Simulation summary

When tungsten is calculated with GGA-PBE, the density of states within about 0.2 eV of the Fermi level is 0.459 states/eV per atom, the mean Fermi velocity is 8.078 10⁵ m/s, the shear modulus (Hill average) is 152.4 GPa, the Young's modulus (Hill average) is 392.1 GPa, the elastic constant C11 is 524.5 GPa and the elastic constant C12 is 197.3 GPa. Experimentally, it has a shear modulus of 152 GPa (single crystal, same in all directions), a Young's modulus of 410 GPa (bcc, 293 K), a C11 of 501 GPa (bcc) and a C12 of 198 GPa (bcc). When rhombohedral CoCu3 (R-3m) (-1.5% biaxial strain parallel to (11-20)) is calculated with WC, the density of states within about 0.2 eV of the Fermi level is 0.657 states/eV per atom, the mean Fermi velocity is 4.220 10⁵ m/s, the spin polarisation near the Fermi level is -48.49 % and the largest spin moment on one atom is 1.494 μB.